DFT results

- clean (111) surface of copper, surface Cu atom (bonded to 9 Cu, and to Cl of the adsorbate; 0.1 Å above the adsorbate-free surface's top heavy atom) beside intact adsorbed CH3Cl, adsorbate coverage of 1.14 per nm²: r2SCAN+rVV10 shortest bond length Cu-Cu 2.54 Å, longest bond length Cu-Cu 2.55 Å, bond length Cu-Cl (to the adsorbate) 2.52 Å